Simulation summary

a-InGaZnO (In:Ga:Zn = 5:1:3), In atom (with a share of the trapped electrons; neighbours O at 2.07, 2.17, 2.21 and 2.23 Å; nearest metal Zn at 3.04 Å; 1.83 Å from the defect) at an O vacancy holding one H (charge -1; as H on metal; the missing O was bonded to 1 Ga and 2 Zn; nearest metals In at 1.6 Å, In at 1.8 Å, Zn at 1.9 Å, Zn at 3.5 Å and In at 3.6 Å) by DFT-r2SCAN (remark: such values missed their lab check, which had only other elements; a learned potential made the glass; it may ionize in a larger cell; metals trap two of the electrons, and in HSE06 such forms are almost never as stable as charge +1) → quadrupole coupling constant C_Q of ¹¹⁵In -299 MHz, quadrupolar asymmetry parameter ηQ 0.38
a-InGaZnO4 obtained at a quenching rate of 3 K ps⁻¹, In atom (bonded to 6 O; 3.85 Å from the defect) at an O vacancy holding one H (charge -1; as H on metal; the missing O was bonded to 2 In and 1 Ga; nearest metals Ga at 1.5 Å, In at 1.8 Å, In at 2.3 Å, Zn at 3.1 Å and Zn at 3.2 Å) by HSE06 on r2SCAN geometries (remark: such values missed their lab check, which had only other elements; a learned potential made the glass; it may ionize in a larger cell; metals trap two of the electrons, and in HSE06 such forms are almost never as stable as charge +1) → quadrupole coupling constant C_Q of ¹¹⁵In -208 MHz
a-InGaZnO (In:Ga:Zn = 2:1:1), In atom (bonded to 5 O; 2.72 Å from the defect) at interstitial H (charge -1; as a hydroxyl; nearest metals Zn at 2.1 Å, Zn at 2.3 Å, Ga at 2.3 Å, In at 2.7 Å and In at 3.0 Å) by LAK on r2SCAN geometries (remark: such values missed their lab check, which had only other elements; a learned potential made the glass; it may ionize in a larger cell; metals trap two of the electrons, and in HSE06 such forms are almost never as stable as charge +1; the sign means little, as η is near 1) → quadrupole coupling constant C_Q of ¹¹⁵In -44 MHz
a-InGaZnO (In:Ga:Zn = 1:1:2), In atom (bonded to 5 O; 2.85 Å from the defect) at interstitial H (charge -1; as a hydroxyl; nearest metals In at 2.5 Å, In at 2.6 Å, Zn at 2.6 Å, Zn at 2.8 Å and In at 2.9 Å) by HSE06 on r2SCAN geometries (remark: such values missed their lab check, which had only other elements; a learned potential made the glass; metals trap two of the electrons, and in HSE06 such forms are almost never as stable as charge +1) → quadrupole coupling constant C_Q of ¹¹⁵In -363 MHz
a-InGaZnO (In:Ga:Zn = 1:1:4), In atom (bonded to 5 O at 2.06 to 2.18 Å), undefected host, quenched structure no. 1 by r2SCAN with semicore states (remark: such values missed their lab check, which had only other elements; a learned potential made the glass) → quadrupole coupling constant C_Q of ¹¹⁵In 114 MHz
glassy In2O3, In atom (bonded to 5 O; 3.18 Å from the defect) at an O vacancy (charge +2; the missing O was bonded to 3 In; nearest metals In at 2.2 Å, In at 2.4 Å, In at 2.6 Å, In at 3.2 Å and In at 3.6 Å) by HSE06 on r2SCAN geometries (remark: such values missed their lab check, which had only other elements; a learned potential made the glass) → quadrupole coupling constant C_Q of ¹¹⁵In 285 MHz
amorphous In-Ga-Zn oxide (In:Ga:Zn = 3:1:1), In atom (bonded to 5 O; 3.70 Å from the defect) at an O vacancy (charge 0; the missing O was bonded to 2 In, 1 Ga and 1 Zn; nearest metals In at 1.4 Å, Ga at 1.7 Å, Zn at 2.5 Å, In at 2.5 Å and In at 3.7 Å) by DFT-r2SCAN (remark: such values missed their lab check, which had only other elements; a learned potential made the glass) → quadrupole coupling constant C_Q of ¹¹⁵In 181 MHz, quadrupolar asymmetry parameter ηQ 0.55
amorphous oxide of In and Ga in the atomic ratio 3:1, In atom (bonded to 6 O; 3.88 Å from the defect) at an O vacancy (charge 0; the missing O was bonded to 1 In and 2 Ga; nearest metals Ga at 2.0 Å, In at 2.0 Å, Ga at 2.7 Å, Ga at 3.2 Å and In at 3.5 Å) by DFT-r2SCAN (remark: such values missed their lab check, which had only other elements; a learned potential made the glass; the sign means little, as η is near 1) → quadrupole coupling constant C_Q of ¹¹⁵In -183 MHz, quadrupolar asymmetry parameter ηQ 0.90
a-InGaZnO (In:Ga:Zn = 4:2:3), In atom (bonded to 5 O; to 6 O without the defect; 2.74 Å from the defect) at an O vacancy (charge +2; the missing O was bonded to 3 In and 1 Ga; nearest metals In at 2.0 Å, In at 2.4 Å, In at 2.7 Å, Ga at 2.9 Å and In at 3.2 Å) by LAK on r2SCAN geometries (remark: such values missed their lab check, which had only other elements; a learned potential made the glass) → quadrupole coupling constant C_Q of ¹¹⁵In 349 MHz
amorphous In-Zn oxide (In:Zn = 1:2), In atom (bonded to 6 O; 3.33 Å from the defect) at an O vacancy holding two H (charge 0; as two H on metals; the missing O was bonded to 2 In and 2 Zn; nearest metals Zn at 1.9 Å, In at 2.1 Å, In at 2.2 Å, Zn at 3.0 Å and Zn at 3.3 Å) by LAK on r2SCAN geometries (remark: such values missed their lab check, which had only other elements; a learned potential made the glass) → quadrupole coupling constant C_Q of ¹¹⁵In 250 MHz
amorphous In-Ga-Zn oxide (In:Ga:Zn = 2:2:1), In atom (with a share of the trapped electrons; neighbours O at 2.18, 2.23, 2.27, 2.29 and 2.42 Å; nearest metal Ga at 2.64 Å; 2.75 Å from the defect) at interstitial H (charge -1; as a hydroxyl; nearest metals Zn at 2.3 Å, Ga at 2.4 Å, Ga at 2.4 Å, In at 2.8 Å and In at 2.9 Å) by DFT-r2SCAN (remark: such values missed their lab check, which had only other elements; a learned potential made the glass; it may ionize in a larger cell; metals trap two of the electrons, and in HSE06 such forms are almost never as stable as charge +1) → quadrupole coupling constant C_Q of ¹¹⁵In -277 MHz, quadrupolar asymmetry parameter ηQ 0.28
amorphous oxide of In and Zn in the atomic ratio 1:3, In atom (bonded to 5 O; to 6 O without the defect; 2.82 Å from the defect) at an O vacancy (charge 0; the missing O was bonded to 2 In and 2 Zn; nearest metals Zn at 1.6 Å, Zn at 1.8 Å, In at 1.9 Å, In at 2.8 Å and Zn at 2.9 Å) by LAK on r2SCAN geometries (remark: such values missed their lab check, which had only other elements; a learned potential made the glass) → quadrupole coupling constant C_Q of ¹¹⁵In -220 MHz
amorphous oxide of In and Ga in the atomic ratio 2:1, In atom (bonded to 6 O; to 5 O without the defect; 3.48 Å from the defect) at an O vacancy (charge +2; the missing O was bonded to 1 In and 2 Ga; nearest metals Ga at 2.3 Å, Ga at 2.4 Å, In at 2.4 Å, Ga at 3.1 Å and Ga at 3.1 Å) by HSE06 on r2SCAN geometries (remark: such values missed their lab check, which had only other elements; a learned potential made the glass; the structure isn't a minimum in HSE06; includes a lasting rearrangement of the glass) → quadrupole coupling constant C_Q of ¹¹⁵In -207 MHz
a-InGaZnO (In:Ga:Zn = 10:1:1), In atom (bonded to 6 O; 2.60 Å from the defect) at interstitial H (charge -1; as a hydroxyl; nearest metals In at 2.6 Å, In at 2.6 Å, In at 2.6 Å, In at 2.7 Å and In at 3.4 Å) by DFT-r2SCAN (remark: such values missed their lab check, which had only other elements; a learned potential made the glass; it may ionize in a larger cell; metals trap two of the electrons, and in HSE06 such forms are almost never as stable as charge +1) → quadrupole coupling constant C_Q of ¹¹⁵In 113 MHz, quadrupolar asymmetry parameter ηQ 0.49
amorphous oxide of In and Zn in the atomic ratio 1:5, In atom (bonded to 5 O at 2.06 to 2.30 Å), undefected host, quenched structure no. 1 by LAK on r2SCAN geometries (remark: such values missed their lab check, which had only other elements; a learned potential made the glass) → quadrupole coupling constant C_Q of ¹¹⁵In -221 MHz
a-InGaZnO (In:Ga:Zn = 3:1:2), In atom (bonded to 5 O at 2.07 to 2.28 Å), undefected host, quenched structure no. 7 by LAK on r2SCAN geometries (remark: such values missed their lab check, which had only other elements; a learned potential made the glass) → quadrupole coupling constant C_Q of ¹¹⁵In -212 MHz
amorphous oxide of In and Zn in the atomic ratio 1:1, In atom (bonded to 5 O and 1 H; to 5 O without the defect; 2.36 Å from the defect) at an O vacancy holding one H (charge +1; as H on metal; the missing O was bonded to 4 In; nearest metals In at 2.1 Å, In at 2.2 Å, In at 2.2 Å, In at 2.4 Å and Zn at 3.5 Å) by DFT-r2SCAN (remark: such values missed their lab check, which had only other elements; a learned potential made the glass) → quadrupole coupling constant C_Q of ¹¹⁵In 159 MHz, quadrupolar asymmetry parameter ηQ 0.48
a-InGaZnO (In:Ga:Zn = 2:3:1), In atom (bonded to 5 O and 1 H; to 5 O without the defect; 2.17 Å from the defect) at an O vacancy holding two H (charge 0; as two H on metals; the missing O was bonded to 2 In, 1 Ga and 1 Zn; nearest metals In at 1.8 Å, Ga at 2.1 Å, Zn at 2.4 Å, In at 2.4 Å and In at 3.4 Å) by HSE06 on r2SCAN geometries (remark: such values missed their lab check, which had only other elements; a learned potential made the glass; the sign means little, as η is near 1) → quadrupole coupling constant C_Q of ¹¹⁵In -188 MHz
amorphous In-Ga-Zn oxide (In:Ga:Zn = 2:1:2), In atom (bonded to 5 O; 3.41 Å from the defect) at interstitial H (charge +1; as a hydroxyl; nearest metals In at 2.5 Å, Zn at 2.7 Å, In at 2.8 Å, Ga at 2.9 Å and In at 3.1 Å) by DFT-r2SCAN (remark: such values missed their lab check, which had only other elements; a learned potential made the glass) → quadrupole coupling constant C_Q of ¹¹⁵In 181 MHz, quadrupolar asymmetry parameter ηQ 0.57
amorphous oxide of In and Ga in the atomic ratio 1:5, In atom (bonded to 6 O; 3.74 Å from the defect) at interstitial H (charge +1; as a hydroxyl; nearest metals Ga at 2.3 Å, Ga at 2.4 Å, Ga at 2.5 Å, Ga at 2.8 Å and Ga at 3.4 Å) by HSE06 on r2SCAN geometries (remark: such values missed their lab check, which had only other elements; a learned potential made the glass; includes a lasting rearrangement of the glass; the sign means little, as η is near 1) → quadrupole coupling constant C_Q of ¹¹⁵In 111 MHz
a-InGaZnO (In:Ga:Zn = 4:1:1), In atom (bonded to 6 O; to 5 O without the defect; 2.76 Å from the defect) at interstitial H (charge +1; as a hydroxyl; nearest metals Zn at 2.2 Å, Zn at 2.3 Å, In at 2.7 Å, In at 2.7 Å and In at 2.8 Å) by LAK on r2SCAN geometries (remark: such values missed their lab check, which had only other elements; a learned potential made the glass; includes a lasting rearrangement of the glass) → quadrupole coupling constant C_Q of ¹¹⁵In 315 MHz
amorphous In-Ga oxide (In:Ga = 1:1), In atom (bonded to 6 O at 2.03 to 2.31 Å), defect-free, quenched sample 3 by r2SCAN with semicore states (remark: such values missed their lab check, which had only other elements; a learned potential made the glass) → quadrupole coupling constant C_Q of ¹¹⁵In -240 MHz
a-InGaZnO (In:Ga:Zn = 3:2:1), In atom (neighbours O at 2.14, 2.16, 2.16, 2.18 and 2.24 Å; nearest metal Ga at 3.12 Å; 2.05 Å from the defect) at an O vacancy (charge +2; the missing O was bonded to 2 In and 1 Ga; nearest metals In at 2.0 Å, In at 2.4 Å, Ga at 2.6 Å, Ga at 3.0 Å and Ga at 3.4 Å) by LAK on r2SCAN geometries (remark: such values missed their lab check, which had only other elements; a learned potential made the glass) → quadrupole coupling constant C_Q of ¹¹⁵In 185 MHz, quadrupolar asymmetry parameter ηQ 0.44
a-InGaZnO (In:Ga:Zn = 5:1:6), In atom (bonded to 5 O; 3.96 Å from the defect) at interstitial H (charge +1; as a hydroxyl; nearest metals In at 2.5 Å, In at 2.7 Å, In at 2.7 Å, Zn at 2.8 Å and Zn at 3.0 Å) by DFT-r2SCAN (remark: such values missed their lab check, which had only other elements; a learned potential made the glass) → quadrupole coupling constant C_Q of ¹¹⁵In 157 MHz, quadrupolar asymmetry parameter ηQ 0.27
amorphous oxide of In and Zn in the atomic ratio 5:1, In atom (bonded to 5 O; 2.92 Å from the defect) at interstitial H (charge +1; as a hydroxyl; nearest metals Zn at 2.6 Å, In at 2.7 Å, Zn at 2.8 Å, In at 2.9 Å and In at 3.2 Å) by LAK on r2SCAN geometries (remark: such values missed their lab check, which had only other elements; a learned potential made the glass) → quadrupole coupling constant C_Q of ¹¹⁵In -136 MHz